First-principles data

Compound, Case, Method, Remark, Result
bare m-HfO2(-111) surface, "recoil ejection of O from the surface, T = 0 K, cell area A = 1.31 nm², outward recoil ⊥ surface, O bound to 4 substrate Hf atoms, height −1.94 Å relative to the topmost atom", PBEsol on r²SCAN geometries, not checked against measurements, single-point removal energy of neutral O with no geometry optimization 9.79 eV
GaN(0001) surface with Cl at three-quarter coverage with respect to the top Ga layer, "recoil ejection of N from the surface, T = 0 K, cell area A = 1.05 nm², outward recoil ⊥ surface, N bound to 4 substrate Ga atoms, height −2.76 Å relative to the topmost atom", RPBE on r²SCAN geometries, not checked against measurements, single-point removal energy of neutral N with no geometry optimization 7.92 eV
"Si0.5Ge0.5(100), with OH on each dimer's Si and H on its Ge, on alternate sides of the row", "recoil ejection of GeH from the surface, kick along the outward normal to the group GeH as a whole, which has 3 Ge-Si bonds to the surface and whose Ge lies 2.14 Å below the highest atom, 1.22 nm² cell at 0 K", PBEsol on r²SCAN geometries, not checked against measurements, unrelaxed removal energy of neutral GeH (all atoms fixed) 6.21 eV
initially clean Al(111) with 3.6 O atoms added per nm², "recoil ejection of AlO from the surface, outward-normal kick to the whole AlO group incl. shared ligands, 6 Al-Al, 1 Al-O and 2 O-Al bonds to the surface, Al 0.61 Å below the highest atom, 0.83 nm² cell, 0 K", PBEsol on r²SCAN geometries, the same calculation in r2SCAN missed its lab check on differences between elements' cohesive energies, unrelaxed removal energy of neutral AlO (all atoms fixed) 7.75 eV
Si(110):H (one H per top Si atom) plus 3.2 nm⁻² of extra H, "recoil ejection of SiH3 from the surface, 1.25 nm² cell, 0 K, initial velocity along the outward normal given to the whole SiH3 unit, which is anchored by 1 Si-Si bond and whose Si sits 0.91 Å below the top atom", RPBE on r²SCAN geometries, the same calculation in r2SCAN missed its lab check on differences between elements' cohesive energies, unrelaxed removal energy of neutral SiH3 (all atoms fixed) 2.55 eV
"hydroxylated α-Al2O3(0001), with 5.1 terminal OH and 5.1 bridging OH per nm²", "recoil ejection of OH from the surface, OH recoiling as a unit along the outward normal, bound to the surface by 1 O–Al bond, its O initially 0.61 Å below the uppermost atom, 1.37 nm² supercell at 0 K", PBEsol on r²SCAN geometries, not checked against measurements, unrelaxed removal energy of neutral OH (all atoms fixed) 6.15 eV
"SiO2(0001) (α-quartz) slab with a bare, siloxane-closed surface and 0.7 HCl per nm² added", "recoil ejection of SiCl from the surface, center-of-mass impulse on SiCl along the outward normal, with its Si atom 1.94 Å below the highest atom and 3 Si-O bonds to the substrate, cell area 1.44 nm², T = 0 K", DFT-r2SCAN, not checked against measurements, unrelaxed removal energy of neutral SiCl (all atoms fixed) 15.63 eV
"rearranged form of fluorinated wurtzite ZnO(10-10), with F", "recoil ejection of F from the surface, T = 0 K, cell area A = 1.34 nm², outward recoil ⊥ surface, F bound to 3 substrate Zn atoms, height −1.93 Å relative to the topmost atom", r²SCAN+rVV10 on r²SCAN geometries, not checked against measurements, single-point removal energy of neutral F with no geometry optimization 6.33 eV
bare TiN(100) modified by 3:1 Cl-for-N replacement (2.8/nm²), "recoil ejection of TiCl from the surface, outward normal kick, whole TiCl moiety with shared ligands, anchored by 1 Ti-N, 3 Ti-Cl and 1 Cl-Ti bonds, Ti 0.48 Å below the highest atom, 0.71 nm² cell, 0 K", PBEsol on r²SCAN geometries, not checked against measurements, unrelaxed removal energy of neutral TiCl (all atoms fixed) 8.91 eV